| formula | symmetry | system | method | remark | result |
|---|---|---|---|---|---|
| MgZrPd intermetallic | P31m | Hf_Zr, sublattice concentration 1/9 | DFT-r2SCAN | - | DOS within ~0.4 eV of EF 0.789 states/eV per atom |
| Li2OsCl6 (lithium osmium chloride) | R-3 | Ta_Os, sublattice concentration 1/4 | PBEsol+SOC | - | DOS within ~0.4 eV of EF 0.340 states/eV per atom; total magnetization of the cell 3.492 μ_B; maximum spin magnetic moment on a single atom 0.851 μ_B; highest atom-resolved orbital moment mL in absolute value 0.362 μ_B |
| Pd3AgSe6 (palladium silver selenide) | R3 | Se_Pd^{0} (site 2 of 3), 40-site supercell | LAK | - | DOS within ~0.4 eV of EF 0.443 states/eV per atom |
| Y2RhNi3Ga4 intermetallic | C222 | Hg_Ga (site 1 of 3), sublattice concentration 1/12 | DFT-PBEsol | - | DOS within ~0.4 eV of EF 0.603 states/eV per atom |
| Ni8Cu | I4/mmm | - | DFT-r2SCAN | - | DOS within ~0.4 eV of EF 1.169 states/eV per atom; electron spin polarization in an energy window around EF -74.87 %; maximum spin magnetic moment on a single atom 0.776 μ_B |
| spinel Mg2VO4 | - | Pd_V, sublattice concentration 1/4 | DFT (LDA) | - | DOS within ~0.4 eV of EF 0.485 states/eV per atom; electron spin polarization in an energy window around EF 28.17 %; total magnetization of the cell 1.242 μ_B; maximum spin magnetic moment on a single atom 0.472 μ_B |
| Hf5Se7Te3 | P3m1 | V_Te^{0} (site 3 of 3), 45-site supercell | DFT (LDA) | - | DOS within ~0.4 eV of EF 0.312 states/eV per atom |
| IrPd7 intermetallic | Fm-3m | V_Pd^{0} (next to 2 Ir and 10 Pd), 32-site supercell | DFT-r2SCAN | - | DOS within ~0.4 eV of EF 1.525 states/eV per atom |
| Y2Rh3Cu intermetallic | R-3m | - | TM | - | DOS within ~0.4 eV of EF 0.747 states/eV per atom |
| D019 MoCo3 | P63/mmc | - | r2SCAN+rVV10 | - | DOS within ~0.4 eV of EF 0.697 states/eV per atom; electron spin polarization in an energy window around EF 2.72 %; maximum spin magnetic moment on a single atom 0.800 μ_B |
| CaRuBN | P4/nmm | O_N, sublattice concentration 1/8 | DFT-PBEsol | - | DOS within ~0.4 eV of EF 0.486 states/eV per atom |
| Fe3ZnAl4 intermetallic | P4/mmm | Al_Fe^{0} (site 1 of 3), 32-site supercell | BEEF-vdW | doubtful | DOS within ~0.4 eV of EF 0.748 states/eV per atom; electron spin polarization in an energy window around EF -3.33 %; total magnetization of the cell 3.268 μ_B; maximum spin magnetic moment on a single atom 1.675 μ_B |
| La3Pd4Zn4 intermetallic | C2/m | Ge_Zn, sublattice concentration 1/12 | BEEF-vdW | - | DOS within ~0.4 eV of EF 0.562 states/eV per atom |
| Pt2S3 (platinum sulfide) | C2/m | - | DFT-r2SCAN | - | DOS within ~0.4 eV of EF 0.223 states/eV per atom |
| YRhAl4Ge2 (yttrium rhodium aluminum germanide) | R-3m | Co_Rh, sublattice concentration 1/4 | DFT (LDA) | - | DOS within ~0.4 eV of EF 0.285 states/eV per atom |
| Hf2Nb2TiC5 (hafnium niobium titanium carbide) | R-3m | - | TASK | - | DOS within ~0.4 eV of EF 0.215 states/eV per atom |
| Au5Cu3Sn8 intermetallic | P-3m1 | Bi_Sn (site 4 of 4), sublattice concentration 1/24 | DFT-HSE06 | - | DOS within ~0.4 eV of EF 0.305 states/eV per atom |
| SnSi2Ge3 | P21 | - | DFT-r2SCAN | - | DOS within ~0.4 eV of EF 0.073 states/eV per atom |
| Y2Pt3CuGe4 (yttrium platinum copper germanide) | P-4m2 | Y_Pt^{0} (5-fold site), 30-site supercell | DFT-HSE06 | - | DOS within ~0.4 eV of EF 0.303 states/eV per atom |
| CoPt4Cu7 intermetallic | P2/m | - | DFT-HSE06 | - | DOS within ~0.4 eV of EF 0.295 states/eV per atom; electron spin polarization in an energy window around EF -3.57 %; maximum spin magnetic moment on a single atom 2.450 μ_B |
| Ga4Al4N5As3 | Cm | - | DFT-r2SCAN | - | DOS within ~0.4 eV of EF 0.053 states/eV per atom |
| SrAgIn2 intermetallic | Cmcm | In_Sr^{0}, 32-site supercell | DFT-HSE06 | - | DOS within ~0.4 eV of EF 0.331 states/eV per atom |
| 1T-NbS2 | - | Au_Nb, sublattice concentration 1/9 | DFT-r2SCAN | - | DOS within ~0.4 eV of EF 0.473 states/eV per atom |
| YNiAu intermetallic | P21/c | In_Au, sublattice concentration 1/8 | r2SCAN+SOC | - | DOS within ~0.4 eV of EF 0.652 states/eV per atom |
| A15 Nb3Ge | - | Ir_Ge, 6.25% Ir-doped | DFT-HSE06 | - | DOS within ~0.4 eV of EF 0.770 states/eV per atom |
| Ca3LaAl8 intermetallic | R3m | Ta_Ca (next to 12 Al, 3 Ca and 1 La), 16.7% Ta-doped | r2SCAN+SOC | - | DOS within ~0.4 eV of EF 0.467 states/eV per atom |
| CaRuGa2 intermetallic | R-3m | Co_Ru, sublattice concentration 1/8 | DFT-HSE06 | - | DOS within ~0.4 eV of EF 0.386 states/eV per atom |
| rock-salt NbC | - | Cl_C, sublattice concentration 1/16 | OFR2 | - | DOS within ~0.4 eV of EF 0.332 states/eV per atom |
| VTa3NbC5 (vanadium tantalum niobium carbide) | R3m | - | DFT-PBEsol | - | DOS within ~0.4 eV of EF 0.377 states/eV per atom |
| Sc4RuAg3 | P4/mmm | neutral Sc vacancy (13-fold site), 32-atom cell | r2SCAN+SOC | - | DOS within ~0.4 eV of EF 0.757 states/eV per atom |
| Cu3Au-type Pt3Sn | - | - | v2-sregTM | - | DOS within ~0.4 eV of EF 0.342 states/eV per atom |
| Y2Pd6B | P4/mmm | neutral Pd vacancy (14-fold site), 36-atom cell | optB88-vdW | - | DOS within ~0.4 eV of EF 0.289 states/eV per atom |